Simulation summary

When calcite-type aluminum orthoborate (-3% biaxial strain in the (0001) plane) is calculated with PBEsol, the energy relative to the unstrained cell is 29.32 meV/atom and the mean in-plane stress, positive in tension is -20.04 GPa.
When beta-Sn3N4 [P63/m] (-3% biaxial strain in the (0001) plane) is calculated with SCAN, the energy relative to the unstrained cell is 22.39 meV/atom and the mean in-plane stress, positive in tension is -6.999 GPa.
We ran PET-OMAD-S (machine-learned potential) on Zn4TeSSe2 [P3m1] (-2% biaxial strain in the (0001) plane) and found that its energy relative to the unstrained cell is 7.235 meV/atom and its mean in-plane stress, positive in tension is -2.567 GPa.
We ran r²SCAN on Ag3CuIn8 [C222] (-2.4% uniaxial strain along [100], other dimensions held) (remark: doubtful) and found that its energy relative to the unstrained cell is 3.869 meV/atom.